triclinic C$_{19}$H$_{12}$N$_2$O$_2$S [P$\bar{1}$, no. 2]
functional: r2SCAN+rVV10
distance to the convex hull: 321 meV/atom
crystal binding energy relative to isolated atoms: 5.33 eV per atom
crystallographic density D$_x$: 1.54 g cm⁻³

monoclinic Na$_2$O$_{12}$Te$_3$Ti [C2/m, no. 12]
functional: r2SCAN meta-GGA
distance to the convex hull: 0.0 meV/atom
crystal binding energy relative to isolated atoms: 4.27 eV per atom
crystallographic density D$_x$: 4.29 g cm⁻³
formation energy per atom including spin-orbit coupling: -1.603 eV per atom